DFT results

Crystal & System & Theory & Remark & Effective U for charge state +1 [eV] \\
\hline
interstitial C near the interface of nitrided SiO2 on the polar faces of 4H-SiC & 0.6 Å into the amorphous SiO2 from interface 2, the C face, (000-1), of 4H-SiC against nitrided SiO2, bonded to 1 C + 1 O at charge +2, bonded to 1 C + 1 O + 1 Si at charge -2 & HISS & one site in one model; includes a wider rearrangement of the stack; the same calculation in HSE06 missed its lab check & -0.91 \\
V_O near the Al₂O₃/InP(001) interface (In-terminated InP) & 3.3 Å into the amorphous Al2O3 from interface 2, the lower cation-terminated (001) face of InP against Al2O3, at a site bonded to 3 Al & hybrid DFT (HSE06) & one site in one model; a nearby site is lower; a lower state of another sort isn't counted; includes a wider rearrangement of the stack; a lower structure may be missing; this method missed its lab check & -1.18 \\